## HfVN2 in Pmmn
r2SCAN meta-GGA results
remark: not the ground state; doubtful
V/N: 10.3 Å^3/atom

## MgPb4SSe4 in I4/m, +0.5% biaxial strain in the (001) plane
HSE06 hybrid DFT results
electron effective mass m*: 0.21 mₑ

## orthorhombic Zr2NbPtS8 in Imm2
r²SCAN+D3(BJ)-ATM results
calculated band gap: 0.00 eV

## tetragonal Na3AlF6 in I4/mmm, at a pressure of 15 GPa
HSE06 hybrid DFT results
ΔV/V_0: -19.65 %